[r2SCAN ΔSCF on r2SCAN+rVV10 geometries] clean, distorted cubic TaN(100) surface, surface Ta atom (bonded to 5 N, and to S of the adsorbate; 0.6 Å below the adsorbate-free surface's top heavy atom; one of 2 alike) beside reacted H2S (split into SH (on Ta) and H (on Ta)), surface coverage 0.65 nm⁻² (remark: its lab check passed, but had no case like this; the thin slab distorts; the surface is metastable, as it has a lower form; the slab is probably too thin, so it may be 0.4 eV off; its calibration, in a metal, may not carry over; other products may be lower): Ta 4f7/2 binding energy (referenced to the Fermi level, calibrated to one measured line) = 23.75 eV